r²SCAN+rVV10 gives ReTiMoS6 (space group P3m1) a net spin moment of 0.1 μ_B/atom. r²SCAN gives HfZrMoCo (space group P4mm) a net spin moment of 0.1 μ_B/atom. In experiments on MnSe2 (P-3m1), the saturation moment per atom is 1.3 μB (monolayer, film, approximate, MBE-grown on GaSe-seeded GaAs). LDA (VWN) predicts that 1T-manganese diselenide (space group P-3m1) has a net spin moment of 0.9 μ_B/atom. GGA-PBEsol predicts that cubic tetranickel nitride (biaxially strained by -0.8% in the (001) plane) has a net spin moment of 0.3 μ_B/atom.